1. diamond cubic Si (Fd-3m, no. 227), interstitial cobalt neighboring substitutional tin, charge +1, spin 1, about C2v symmetry, nucleus: Co with 9 Si at 2.40 to 2.77 Å and 1 Sn at 2.85 Å, part of the defect and with the most spin: DFT-HSE06 (remark: transition-metal guests' couplings missed their lab check; the orbital term is left out, and may be large) ⁵⁹Co principal A value of smallest magnitude -118 MHz, ⁵⁹Co principal A value (middle by magnitude) -119 MHz, principal value of A(⁵⁹Co) with the largest absolute value -122 MHz, core-polarization contribution to the isotropic hyperfine coupling of ⁵⁹Co -229 MHz